When the gas-phase reaction Al(CH3CH(CH3)O)(CH3)2 + cyclo[CH2SiH2CH2SiH2] → Al(CH2SiH2CH2SiH2OCH(CH3)2)(CH3)2 (second reactant: a molecular model of a carbosilane ring of two Si; surface modeled: a low-k organosilicate) is calculated with transition-state theory with Eckart tunneling on PBE0-D3(BJ)//ωB97X-D3(BJ) (remark: not checked against measurements; another of the model's groups binds in the highest saddle, which may lie too low; overstated, as the saddle lies below the reactants), the log10 of the rate constant in cm³ molecule⁻¹ s⁻¹ (100 °C, high-pressure limit) is -15.6, the log10 of the rate constant in cm³ molecule⁻¹ s⁻¹ (200 °C, high-pressure limit) is -15.7, the log10 of the rate constant in cm³ molecule⁻¹ s⁻¹ (300 °C, high-pressure limit) is -15.8 and the log10 of the rate constant in cm³ molecule⁻¹ s⁻¹ (400 °C, high-pressure limit) is -15.8.
When BCl3 on the 0.5 ML threefold-O (2×1) precovered W(110) surface (coverage 0.88 per nm², reacted: split into BCl2 (on O) and Cl (on W), 1 B-Cl bond opened) is calculated with r2SCAN+rVV10 (remark: not checked against measurements; other products may be lower), the reactive adsorption energy from the gas (negative if exothermic) is -1.80 eV.
We ran HSE06 ΔSCF on r2SCAN+rVV10 geometries on a C atom (in CH3In; bonded to 3 H and In) of reacted InMe3 (split into CH3In (on O) and 2 × CH3 (on Al)) on bare α-Al2O3 (0001) substrate (θ = 0.73 nm⁻²) (remark: not checked against measurements; other products may be lower) and found that its core-level C 1s binding-energy shift (relative to C bonded to 3 H and In in gaseous InMe3) is -0.13 eV.
We ran DFT-HSE06 on a regular Si atom (as a self-trapping site) near the interface of monoclinic HfO2(001) on amorphous SiO2 (0.6 Å into the amorphous SiO2 from interface 1, at a site bonded to 4 O) (remark: one site in one model; shallow levels aren't counted; includes a wider rearrangement of the stack; the carrier is trapped on other atoms nearby) and found that its stable charge with the Fermi level at the VBM of monoclinic HfO2 is 2 e and its stable charge with the Fermi level at the CBM of monoclinic HfO2 is -2 e.
When Cu_i in molybdenite (MoS2) in P63/mmc, #194 is calculated with DFT-HSE06 (remark: a lower state may be missing; this method missed its lab check), the highest stable charge is 1 e and the lowest stable charge is 0.00 e.
When an In atom (bonded to 5 O; to 4 O without the defect; 3.71 Å from the defect) at an O vacancy holding two H (charge 0; as two H on metals; the missing O was bonded to 4 In; nearest metals In at 2.2 Å, In at 2.2 Å, In at 2.2 Å, In at 2.3 Å and In at 3.7 Å) in amorphous In-Ga-Zn oxide (In:Ga:Zn = 4:1:1) is calculated with LAK on r2SCAN geometries (remark: such values missed their lab check, which had only other elements; a learned potential made the glass; includes a lasting rearrangement of the glass), the quadrupole coupling C_Q of ¹¹⁵In is 254 MHz.
We ran r2SCAN+rVV10 on a bilayer of H-WSTe (Te-W-S from the bottom) on MoSe2 with its upper layer shifted 5/6 of the cell's long diagonal from AbA AbA stacking (sites lettered from the bottom, anions in capitals, strained to a common lattice, AbA BcB is at 1/3) (remark: not checked against measurements) and found that its energy relative to AbA BcB stacking is 36.67 meV per unit cell, its interlayer spacing between the facing atomic planes is 3.794 Å and its electrostatic potential step (vacuum above minus below) is -1344.2 mV.
We ran DFT-r2SCAN on migration of the Ge interstitial in InGaZnO4 in P2/m, #10 (with its cations ordered, path: the lowest for long-range travel along one line, charge +2) (remark: a rival form or path lies close; not checked against measurements) and found that its migration volume (positive if pressure raises the barrier) is 2.6 Å³, its slope of the migration barrier with tensile biaxial strain in the (001) plane is -15 meV/% and its slope of the migration barrier with tensile strain under uniaxial stress along [100] is -16 meV/%.
When vanadium at a substitutional site in c-Si (charge state -1, 2 unpaired electrons, free-carrier scattering neglected, defect concentration 1 × 10²⁰ cm⁻³) is calculated with HSE06 (partly with r2SCAN force constants) + T-matrix and Boltzmann transport (remark: the same calculation in r2SCAN missed its lab check on dopants that give free carriers; leaves out scattering by the defect's spin or reorientation; from a small supercell, whose images affect the defect strongly), the lattice thermal conductivity at 300 K (free paths limited by boundaries to 20 nm) is 12.9 W/(m K), the lattice thermal conductivity at 300 K (free paths limited by boundaries to 100 nm) is 24.8 W/(m K) and the lattice thermal conductivity at 300 K (free paths limited by boundaries to 1000 nm) is 41.5 W/(m K).
When migration of the As interstitial in B1 MgO (path: the lowest for long-range travel, charge -1) is calculated with DFT-PBEsol (remark: not checked against measurements), the lowest principal value of the saddle's elastic dipole less the ground state's orientation average (positive if it expands the crystal) is -3.7 eV, the middle principal value of the saddle's elastic dipole less the ground state's orientation average (positive if it expands the crystal) is -0.8 eV and the highest principal value of the saddle's elastic dipole less the ground state's orientation average (positive if it expands the crystal) is 15.2 eV.
When NbCl5/a-HfO2 with 6.7 surface OH groups per nm² (non-dissociative adsorption, θ = 0.84 nm⁻²) is calculated with r2SCAN+rVV10 (remark: one small patch, and a learned potential made the glass; a bond of the surface opens), the net Bader charge on the adsorbate is -0.34 e and the vacuum level shift on adsorption is 1.65 eV.
We ran transition-state theory on RPBE//r2SCAN+rVV10 on the reaction PH3(g) → PH2* + H* (dissociative adsorption; PH2 goes to the Si atom and H to the Sn atom) at the two atoms of one dimer (bare Si and bare Sn) on clean Si(001)-2×1 (2.36 nm² cell) (remark: r2SCAN+rVV10 missed its lab check on barriers) and found that its log10 of the rate constant of crossing the barrier in s⁻¹ (from the adsorbed state, 800 °C) is 7.8 and its log10 of the rate constant of crossing the barrier in s⁻¹ (from the adsorbed state, 1000 °C) is 8.5.
We ran B2GP-PLYP-D3(BJ)//ωB97X-D3(BJ) on the gas-phase reaction e + Ag(O2CH) → Ag⁺ + O2CH + 2e (remark: not checked against measurements) and found that its thermochemical threshold energy at 0 K is 10.76 eV.
When an N atom (bonded to 2 C and Si) of intact adsorbed SiH3(NiPr2) on (0001) face of ruthenium with 25% of its hcp hollows filled by oxygen in a 2×2 superstructure (θ = 0.99 nm⁻²) is calculated with RPBE ΔSCF on r2SCAN+rVV10 geometries (remark: not checked against measurements; at best metastable, as a reacted form is lower; the hole is probably overscreened in this small cell), the core-level N 1s binding-energy shift (relative to N bonded to 2 C and Si in gaseous SiH3(NiPr2), after adding the adsorbate-free surface's work function) is -0.48 eV.
We ran r2SCAN+rVV10 on trimethylamine adsorbed on a-Si3N4 slab terminated by NH2 (4.3 nm⁻²) and NH (4.3 nm⁻²) (1.16 nm² periodic slab model) (remark: one patch of a glass that a learned potential made; the slab has a lower form) and found that its change in the cell's dipole moment on adsorption (positive if its positive end points outward) is 0.03 e Å, its zero-point correction to the adsorption energy is 0.04 eV and its harmonic entropy of adsorption (250 °C, 1 bar) is -144 J/(mol K).
We ran DFT-r2SCAN on B2 ZrRu in Pm-3m, #221 (crystal structure from r2SCAN) and found that its product ρλ of resistivity and mean free path (constant mean free path) is 17.4 ×10⁻¹⁶ Ω m².
When an excess fluorine atom in a-Ti35Al15N50 (in one cell, at the highest saddle of the easiest endless path, with nearby atoms Ti 2.00, Al 2.27, N 2.28 Å away) is calculated with DFT-r2SCAN (remark: a learned potential made the glass), the Bader charge of F is -0.84 e, the rough partial volume of F is 1.5 Å³, the change in the cell's magnetic moment on adding F is -0.30 μB and the largest displacement of a host atom (one of N) is 0.80 Å.
We ran r2SCAN on r2SCAN+rVV10 geometries on a C atom (in C6H17N3Sn; bonded to 2 H and N) of the adsorbed product of the step O-Sn(NMe2)3* + H → O-Sn(NMe2)2(NMeCH2)* + H2 (earlier: Sn(NMe2)4 binds at O-H and loses NMe2 as HNMe2) on α-cristobalite SiO2(101) surface with 4.9 single silanol groups per nm² (θ = 0.61 nm⁻²) (remark: the product may have lower forms) and found that its Bader charge of C (ground state) is 0.34 e, its Bader charge of C (with the core hole, counting its charge) is -0.63 e, its local spin moment of C (ground state) is 0.36 μB, its local spin moment of C (with the core hole) is 0.25 μB and its adsorbate's gain of Bader electrons with the core hole (which overstates the charge transfer) is 0.09.
We ran LDA on PBEsol geometries on randomly placed interstitial C atoms in Rh in Fm-3m (12.0 per 100 lattice sites) and found that its density of states at the Fermi level is 1.4 states/(eV atom).
We ran scalar-relativistic ωB97M-V on an isolated pair of neutral V and In atoms (lowest electronic state found, relative to the separate atoms) (remark: not checked against measurements) and found that its interaction energy (1.2 Å apart) is 68.19 eV, its interaction energy (1.3 Å apart) is 45.51 eV, its interaction energy (1.4 Å apart) is 30.54 eV, its interaction energy (1.5 Å apart) is 20.57 eV, its interaction energy (1.6 Å apart) is 13.90 eV and its interaction energy (1.8 Å apart) is 5.884 eV.
We ran DFT-r2SCAN on interstitial H near the interface of amorphous HfO2 on amorphous Al2O3 (4.5 Å into the amorphous HfO2 from interface 2, bonded to 1 O at charge +1, bonded to 2 Hf at charge -1) (remark: one site in one model; not converged with the cell's size; the same calculation in HSE06 missed its lab check) and found that its transition level above valence band of amorphous HfO2 (+1/-1) is 2.58 eV.
We ran scalar-relativistic r2SCAN on the Ni + Ga system (two neutral atoms in free space) (for the lowest-energy unrestricted determinant found) (remark: spin-contaminated, so the true ground state's may differ) and found that its net number of unpaired spins (1.1 Å apart) is 1.
We ran DFT-PBEsol on the A-type step on the (111) surface of NiSi2 (fluorite phase, 7-coordinate Ni atom (bond cutoff 2.80 Å) on the unreconstructed (112) vicinal surface, stoichiometric steps one trilayer high, 8.8 Å wide terraces capped by a full Si–Ni–Si trilayer, edge termination favoured by PBEsol at midpoint chemical potentials, with minimum coordination 5 at Si) and found that its outward displacement from the bulk site (normal to the vicinal surface) is -0.03 Å, its mean change in its bond lengths from the bulk is -0.3 % and its centre of its occupied d states (relative to the Fermi level) is -3.07 eV.
We ran DFT-r2SCAN on Co at the Mo(110)/TiN(111) coincidence interface with Ti-terminated TiN (area per solute 0.98 nm², supercell with 14:13 surface cells, rotation angle 0.8°, in-plane strains in TiN of 0.2% and -2.7%) (remark: this method missed its lab check; an idealized interface, with no sites tried inside the TiN) and found that its Rice-Wang change in the work of separation per solute atom (negative if embrittling) (solute on the Mo fracture surface) is -0.18 eV and its change in the work of separation per area (solute on the Mo fracture surface) is -0.03 J/m².
We ran ωB97M(2)//PBE0-D3(BJ) on the gas-phase reaction SiH3Et → SiH2Et + H and found that its bond dissociation enthalpy at 298 K is 389.3 kJ/mol.
When Pt3Al in P4/mbm, #127 (crystal structure from r2SCAN) is calculated with r2SCAN with spin–orbit coupling + Boltzmann transport with a constant mean free path (remark: not checked against measurements), the transverse orbital magnetoresistance Δρ/ρ (averaged over three axes, with field times mean free path at 100 T nm) is 1.9 %, the transverse orbital magnetoresistance Δρ/ρ (averaged over three axes, with field times mean free path at 1000 T nm) is 52 %, the longitudinal orbital magnetoresistance Δρ/ρ (averaged over three axes, with field times mean free path at 100 T nm) is 0.74 % and the longitudinal orbital magnetoresistance Δρ/ρ (averaged over three axes, with field times mean free path at 1000 T nm) is 16 %.
When the addition of one C5H8NO2⁻ ligand to [Cu(H2O)4]⁺ in water to form neutral [Cu(C5H8NO2)(H2O)] with loss of 3 H2O (ligand, in any protonation state: L-prolinate) is calculated with ωB97M-V/SMD//B3LYP-D4 with no outer waters (remark: this method missed its lab check; the method's mean absolute error on like measurements is 8.1 log units), the log10 of the binding constant at 25 °C is 10.9 and the standard Gibbs energy of reaction at 25 °C is -62.0 kJ/mol.
When LiRh3 in Imm2, #44 (setting with a shortest and b longest) is calculated with DFT-PBEsol, the lattice constant a is 2.640 Å, the lattice constant b is 8.538 Å and the lattice constant c is 4.625 Å.
When ScRhGe in Pnma, #62 (after r2SCAN structural relaxation, unit cell with b < a < c) is calculated with LAK + Boltzmann transport with a constant mean free path (remark: the same calculation in r2SCAN missed its lab check; the mean Hall coefficient's sign depends on the scattering that is assumed), the ordinary weak-field Hall coefficient at 295 K (negative if electron-like) (field along a) is 3.90 ×10⁻¹⁰ m³/C, the ordinary weak-field Hall coefficient at 295 K (negative if electron-like) (field along b) is 2.15 ×10⁻¹⁰ m³/C, the ordinary weak-field Hall coefficient at 295 K (negative if electron-like) (field along c) is -6.89 ×10⁻¹⁰ m³/C and the ordinary weak-field Hall coefficient at 295 K (negative if electron-like) (averaged over directions) is -0.280 ×10⁻¹⁰ m³/C.
When the surface step CHCHCHCHCHO* + O* → CHCHCHCHCO* + OH* on the (0001) face of cobalt is calculated with RPBE//rev-vdW-DF2, the activation barrier from the separately adsorbed reactants is 1.15 eV.
We ran ωB97X-D3(BJ) on gaseous SnCl2(SMe2)⁺ (doublet, cation of: dichloro(dimethyl sulfide)tin) and found that its Hirshfeld spin population on the dimethyl sulfide ligand is 0.14.
When the gas-phase dissociative ionization e⁻ + OiPr → MeCHO⁺ + CH3 + 2 e⁻ (parent molecule: isopropoxyl radical) is calculated with ωB97M-V//ωB97X-D3(BJ) (remark: not checked against measurements), the thermochemical threshold energy at 0 K is 10.36 eV.